How well do first-principles methods describe S (P21)?

Density. Calculations give 1.94 g/cm³ with rev-vdW-DF2. Measurements give 2.002 g/cm³ (β, from unit cell).